Computed values

* amorphous SiO2 with a surface OH density of 4.1 nm⁻², band of the bend of OH bonded to Si (mixed with the Si-O stretch of OH bonded to Si; the lower in wavenumber of 2 such; one mode per cell) at the reacting site after the step O-H* + O-Hf(OH)3* → (O)2Hf(OH)2* + H2O (earlier: HfCl4 binds at O-H and loses Cl as HCl, then H2O replaces the grafted group's Cl with OH, releasing HCl (three times)), 1.5 nm² cell: rev-vdW-DF2 (remark: not checked against measurements; one small patch, and a learned potential made the glass; the product may have lower forms) integrated IR absorption intensity per cell, polarised along the surface normal 3.7 km/mol